r2SCAN+rVV10 predicts that the band of the Si-O stretch of O bonded to Hf and Si (the lower in wavenumber of 2 such; one mode per cell) at the reacting site after the step (O)2Hf(NEtMe)2* + H2O → (O)2Hf(NEtMe)(OH)* + HNEtMe (earlier: Hf(NEtMe)4 binds at O-H and loses NEtMe as HNEtMe, then the grafted group loses NEtMe as HNEtMe to another O-H) on amorphous SiO2 with 4.1 OH per nm² (1.5 nm² cell) (remark: not checked against measurements; one small patch, and a learned potential made the glass; the product may have lower forms) has an infrared intensity (per cell, field normal to the surface) of 12 km/mol.